Simulation summary

The reaction BuSH → SBu* + H* (by S-H scission; BuSH = butanethiol) on clean Ir(111) surface (surface cell area 1.02 nm²) was studied in RPBE//r2SCAN+rVV10 (remark: not checked against measurements), where its reaction energy with the products still adsorbed, referenced to the separated reactants equals -1.03 eV. The reaction [C2H6N]* + AlMe3 → Me* + [C2H6N]AlMe2 (AlMe3 = trimethylaluminium) at a full inhibitor layer of bis(dimethylamino)dimethylsilane (bound by SiMe2(NMe2)2 → SiC4H12N* + C2H6N*; 1.3 per nm²) on clean W(110) surface (surface cell area 1.48 nm²) was studied in optB88-vdW//r2SCAN+rVV10 (remark: not checked against measurements), where its E(separated products) − E(separated reactants) equals 0.20 eV. Within rev-vdW-DF2, the surface reaction CHNH_ads → CNH_ads + H_ads on NiSi(111), Ni/Si termination (remark: not checked against measurements) is found to have an energy change of the surface reaction, each species adsorbed on its own of 0.42 eV. Within optB88-vdW//rev-vdW-DF2, the reaction Ru(acac)2(CO)2* → Ru(acac)(CO)2* + acac* on Ru(10-15) (acac: acetylacetonate) (remark: this method puts whole depositions too far uphill) is found to have an energy change of the surface reaction, each species adsorbed on its own of -2.71 eV. The reaction MoCp2H2 → C10H11Mo* + H* (by C-H scission, with the H going to the surface's N; MoCp2H2 = bis(cyclopentadienyl)dihydridomolybdenum) on clean TiN (100) facet (surface cell area 1.16 nm²) was studied in optB88-vdW//r2SCAN+rVV10 (remark: not checked against measurements), where its reaction energy with the products still adsorbed, referenced to the separated reactants equals -0.93 eV. the reaction CH3N(CH3)CHCHN(CH3)CH3* → CH3N(CH2)CHCHN(CH3)CH3* + H* on Ni-terminated δ-Ni2Si(100) (axes b < a < c) was studied in r2SCAN+rVV10//rev-vdW-DF2 (remark: not checked against measurements), where its energy change of the surface reaction, each species adsorbed on its own equals 0.15 eV. Within r2SCAN+rVV10, the reaction [C3H7O]* + MoCl5 → Cl* + [C3H7O]MoCl4 at a full inhibitor layer of isopropanol (bound by iPrOH + OH* → C3H7O* + H2O; 3.6 per nm²), less one molecule per cell, on a-Al$_2$O$_3$ with a surface OH coverage of 7.2 per nm² (surface cell area 1.11 nm²) (remark: not checked against measurements; one patch of a glass that a learned potential made; the slab has a lower form) is found to have a reaction energy with the products still adsorbed, referenced to the separated reactants of -1.58 eV and an E(separated products) − E(separated reactants) of -0.63 eV. Within RPBE//rev-vdW-DF2, C6* chain scission to 2 CCC* on Mo(110) (chain-C6: a chain of bare carbon atoms) (remark: not checked against measurements) is found to have an energy change of the surface reaction, each species adsorbed on its own of -0.15 eV. Within r2SCAN on r2SCAN+rVV10 geometries, the reaction Al-N + HBr → Al-Br + H-N of one molecule with one Al-N bond in amorphous AlN (at one 1.9 Å bond picked as typical, with the attacked Al bonded to 4 N, and the leaving N to 4 Al at angles of 112°, 116° and 121° to the bond) (remark: the same calculation in r2SCAN+rVV10 missed its lab check on reaction energies; a learned potential made the glass; other bonds change too; the search is unsure in glasses with a metal; the molecule falls apart with no barrier; the attacked bond doesn't fully break) is found to have a Δ$_r$E relative to the infinitely separated molecule and glass, negative if exoergic of 4.01 eV. Within optB88-vdW//r2SCAN+rVV10, the reaction N-H* + MoCp2H2 → N-MoH(C5H5)2* + H2 (MoCp2H2 = bis(cyclopentadienyl)dihydridomolybdenum) at a full inhibitor layer of acetylacetone (enol) (bound by Hacac + NH2* → C5H7O2* + NH3; 3.4 per nm²), less one molecule per cell, on amorphous Si3N4 with 4.3 NH2 and 4.3 NH per nm² (1.16 nm² cell) (remark: not checked against measurements; its edge-sharing tetrahedra may be unusually reactive; one patch of a glass that a learned potential made; the slab has a lower form) is found to have a reaction energy with the products still adsorbed, referenced to the separated reactants of 1.09 eV. The reaction Cl* + H* → HCl(g) (recombinative desorption) at an atom of a step's edge and the lower terrace's nearest (Si-Cl and C-H) on bilayer-stepped 4H-SiC(000$\bar{1}$), otherwise H-saturated (2.62 nm² supercell) was studied in RPBE//r2SCAN+rVV10 (remark: not checked against measurements), where its reaction energy ΔE$_r$ to the isolated products equals 3.90 eV, its ΔE$_{rxn}$ (adsorbed products, before desorption) equals 3.79 eV and its desorption energy of the gaseous product equals 0.11 eV. Within r2SCAN+rVV10, the reaction SiMe3(NMe2) → SiMe3* + NMe2* (SiMe3(NMe2) = (dimethylamino)trimethylsilane) on bare CoSi2(111), ending in a Si-Co-Si trilayer (1.10 nm² cell) (remark: not checked against measurements) is found to have a reaction energy with the products still adsorbed, referenced to the separated reactants of -0.79 eV. Within PBE0-D3(BJ) on r2SCAN+rVV10 geometries, the reaction Si-O + H2O → Si-OH + H-O of one molecule with one Si-O bond in amorphous SiO2 (at one 1.63 Å bond picked as typical, with the attacked Si bonded to 4 O, and the leaving O to 2 Si at an angle of 126° to the bond) (remark: the same calculation in r2SCAN+rVV10 missed its lab check on reaction energies; a learned potential made the glass) is found to have a Δ$_r$E relative to the infinitely separated molecule and glass, negative if exoergic of 0.69 eV. the reaction MoF5* + SiH3* → MoF4* + SiH3F* on Si-terminated hexagonal MoSi2(10-11) was studied in rev-vdW-DF2 (remark: this method puts whole depositions too far uphill; the surface itself rearranges), where its energy change of the surface reaction, each species adsorbed on its own equals 0.07 eV. the reaction Co(CH$_3$CH(CH$_2$)NC(CH$_3$)NCH(CH$_3$)CH$_3$)* → Co* + CH$_3$CH(CH$_2$)NC(CH$_3$)NCH(CH$_3$)CH$_3$* on Al/Co-terminated CoAl(110) was studied in rev-vdW-DF2 (remark: this method puts whole depositions too far uphill; the program warned about an electronic state), where its energy change of the surface reaction, each species adsorbed on its own equals -0.40 eV. Within rev-vdW-DF2, the Cl-transfer step from adsorbed AlHCl to the Rh(111) surface, AlHCl* → AlH* + Cl* (remark: this method puts whole depositions too far uphill; a bond is so stretched that an adsorbate may be little more than its pieces) is found to have an energy change of the surface reaction, each species adsorbed on its own of 0.61 eV. the reaction MoO$_2$Br$_2$* + SiH$_3$* → MoO$_2$Br* + SiH$_3$Br* on the Si-terminated Mo$_3$Si(110) surface was studied in optB88-vdW//rev-vdW-DF2 (remark: this method puts whole depositions too far uphill), where its energy change of the surface reaction, each species adsorbed on its own equals 0.09 eV. the reaction AlClI2* → AlClI* + I* on Al-terminated γ-TiAl(110) was studied in RPBE//rev-vdW-DF2 (remark: this method puts whole depositions too far uphill), where its energy change of the surface reaction, each species adsorbed on its own equals -0.07 eV. Mo(NH$_2$)F$_3$* → Mo(NH)F$_3$* + H* on the Mo/N-terminated β-Mo$_2$N(001) surface was studied in rev-vdW-DF2 (remark: this method puts whole depositions too far uphill), where its energy change of the surface reaction, each species adsorbed on its own equals -0.17 eV. The reaction Mo(NtBu)2(NMe2)2 → Mo(NtBu)(NMe2)2* + NtBu* (Mo(NtBu)2(NMe2)2 = bis(tert-butylimido)bis(dimethylamido)molybdenum) on bare C54-TiSi2(001) (1.57 nm² cell) was studied in r2SCAN+rVV10 (remark: not checked against measurements; other bonds change too; the slab has a lower form), where its reaction energy to the adsorbed products relative to the separated reactants (annealed surface) equals -4.69 eV. Within rev-vdW-DF2, surface dissociation of adsorbed B2 to 2 adsorbed B atoms on the silicon-terminated (10$\bar{1}$2) facet of NbSi$_2$ (remark: not checked against measurements) is found to have an energy change of the surface reaction, each species adsorbed on its own of -0.73 eV. Within rev-vdW-DF2, the reaction TaNCl* → TaN* + Cl* on N-terminated ε-TaN(10-11) (remark: this method puts whole depositions too far uphill) is found to have an energy change of the surface reaction, each species adsorbed on its own of 0.15 eV. Within rev-vdW-DF2//r2SCAN+rVV10, the etch step Cl(g) → Cl (on the site's own Si), with the surface's Si-Si and Si-Si (the named bond) parted (the first reaction of Cl• near the Si-Si back bond of (*Si)2SiCl2; once the site has reacted with 1 Cl2) on Si(111) covered by 1 ML Cl (one per top Si atom) (1.15 nm² supercell) (remark: not checked against measurements; an adsorbed atom starts beneath the surface; includes the strain of a crowded layer; its electronic state is in doubt; without the halogen atom's spin-orbit coupling) is found to have an E(product) − E(separated reactants) of -2.65 eV. Within r2SCAN on r2SCAN+rVV10 geometries, the reaction Si-N + H2 → Si-H + H-N of one molecule with one Si-N bond in hydrogenated amorphous silicon nitride (SiN:H) with 20% H (modelled as Si44N62H26) (lowest found in a search over such bonds) (remark: the same calculation in r2SCAN+rVV10 missed its lab check on reaction energies; the glass is a bond-switching model) is found to have a Δ$_r$E relative to the infinitely separated molecule and glass, negative if exoergic of -0.60 eV.